formula & space group & theory & remark & result \\
\hline
monoclinic Er2K3O6Sm & #12 & r2SCAN meta-GGA & - & E(VB) − E(VB−1) 0.00 eV \\
tetragonal Br10ORe2Tl3 & #139 & r2SCAN+rVV10 shifted to the HSE06 gap & - & refractive index perpendicular to the c axis at 589 nm 2.67; n (E ∥ c, λ = 589 nm) 3.14 \\
monoclinic BeCsS4U & #11 & r2SCAN+rVV10 & - & magnitude of the U spin magnetic moment with spin-orbit coupling 1.06 μB \\
Sc5Pd6Al & Immm & r2SCAN meta-GGA & - & average Bader volume of Sc 10.6 Å3; average Bader volume of Pd 23.8 Å3; average Bader volume of Al 10.7 Å3 \\
orthorhombic CaLaNiZn & #38 & r2SCAN meta-GGA & - & ratio of absorption cross-section to particle volume for a small sphere suspended in water at wavelengths of 400 to 700 nm 21 μm²/μm³; ratio of absorption cross-section to particle volume for a small sphere suspended in water at wavelengths of 700 to 1350 nm 5.6 μm²/μm³ \\
tetragonal BiCo2Zr5 & #140 & r2SCAN meta-GGA & - & per-atom electron population of the occupied Bi(6p) states 3.7; centre of gravity of the occupied Bi 6p states with respect to the Fermi energy -3.43 eV \\
tetragonal GaIr2Zr & #139 & r2SCAN meta-GGA & - & intensity reflection coefficient at 450 nm 54 %; intensity reflection coefficient at 550 nm 47 %; intensity reflection coefficient at 633 nm 49 %; intensity reflection coefficient at 650 nm 51 % \\
orthorhombic Au5InPd2 & #55 & r2SCAN meta-GGA & - & enthalpy of formation -0.2 eV per atom \\
orthorhombic BaO5Tb2Zn & #62 & r2SCAN shifted to the HSE06 gap & - & static refractive index n(0) 1.99; high-frequency dielectric constant 3.97; RI at 589 nm 2.03; Δn(λ → ∞) 0.019; Δn at 589 nm 0.020; reciprocal dispersive power 42 \\
monoclinic BaF5Mn & #15 & r2SCAN+U shifted to the HSE06 gap & - & refractive index at 589 nm at 11° to the c axis 1.54; refractive index at 589 nm in a direction 38° from the a axis 1.59; index of refraction along b at a wavelength of 589 nm 1.62 \\
orthorhombic MgNiSi3 & #65 & r2SCAN meta-GGA & - & enthalpy of formation -0.2 eV per atom \\
tetragonal Ag2MnPd9 & #123 & r2SCAN meta-GGA & metallic, and in good metals electrons carry most of the heat & B/G 3.23; v_l 4.51 km s⁻¹; speed of sound (transverse waves) 2.11 km s⁻¹; mean sound speed 2.38 km s⁻¹; Debye temperature (Θ_D) 286 K; κ_L,min 0.79 W/(m K) \\
orthorhombic BiO5Rh2 & #62 & r2SCAN meta-GGA & - & Bi-site V_zz -24.6 ×10²¹ V/m²; asymmetry parameter of the electric field gradient at Bi 0.63; unsigned quadrupole coupling constant (QCC) of Bi 251 MHz; highest pure quadrupole resonance frequency of bismuth 40.5 MHz; Rh-site V_zz -2.22 ×10²¹ V/m²; asymmetry parameter of the electric field gradient at Rh 0.94 \\
monoclinic Au2K2P2Se6 & #12 & r2SCAN+rVV10 & - & VBM-referenced center of mass of the occupied Se 4p partial DOS -2.57 eV \\
hexagonal Ca2In12Pd7 & #174 & r2SCAN meta-GGA & - & first-neighbor distance r(Pd–In) 2.66 angstrom; first-neighbor distance r(Ca–In) 3.37 angstrom; first-neighbor distance r(Ca–Pd) 3.38 angstrom \\
orthorhombic AgInSSe & #24 & GW (G₀W₀@r2SCAN) & - & quasi-particle pole strength at the valence band top 0.75; QP renormalization factor Z_CBM 0.79 \\